Calculated properties

Within r2SCAN+rVV10//rev-vdW-DF2, the reaction 1/2 [NiCl2]2(g) + 5/6 Si3H8(g) → NiSi2(s) + 1/2 SiCl4(g) + 10/3 H2(g) (remark: this method missed its lab check, putting depositions too far uphill) is found to have an electronic energy change of the reaction, ΔE of -3.77 eV, a free energy change of the reaction at 200 °C, 1 bar of each gas of -4.76 eV, a free energy change of the reaction at 300 °C, 1 bar of each gas of -4.94 eV and a free energy change of the reaction at 400 °C, 1 bar of each gas of -5.12 eV.
the overall reaction RuO4(g) + 8 HCOOH(g) → Ru(s) + 8 CO2(g) + 4 H2(g) + 4 H2O(g) was studied in RPBE//rev-vdW-DF2 (remark: this method missed its lab check, putting depositions too far uphill), where its electronic energy change of the reaction, ΔE equals -6.92 eV, its free energy change of the reaction at 200 °C, 1 bar of each gas equals -11.66 eV, its free energy change of the reaction at 300 °C, 1 bar of each gas equals -12.49 eV and its free energy change of the reaction at 400 °C, 1 bar of each gas equals -13.32 eV.
the reaction Rh(C2H4)2(acac)(g) + 5/2 H2(g) → Rh(s) + 2 C2H4(g) + 2 CO(g) + 3 CH4(g) (acac: acetylacetonate) was studied in rev-vdW-DF2 (remark: this method missed its lab check, putting depositions too far uphill), where its electronic energy change of the reaction, ΔE equals 0.12 eV, its free energy change of the reaction at 200 °C, 1 bar of each gas equals -2.62 eV, its free energy change of the reaction at 300 °C, 1 bar of each gas equals -3.20 eV and its free energy change of the reaction at 400 °C, 1 bar of each gas equals -3.75 eV.
Within RPBE//rev-vdW-DF2, the reaction Ir(MeCp)(chd)(g) + 41/3 O2(g) → Ir(s) + 12 CO2(g) + 25/6 H2(g) + 10/3 H2O(g) (chd: 1,3-cyclohexadiene) (remark: this method missed its lab check, putting depositions too far uphill) is found to have an electronic energy change of the reaction, ΔE of -55.32 eV, a free energy change of the reaction at 200 °C, 1 bar of each gas of -58.37 eV, a free energy change of the reaction at 300 °C, 1 bar of each gas of -58.93 eV and a free energy change of the reaction at 400 °C, 1 bar of each gas of -59.50 eV.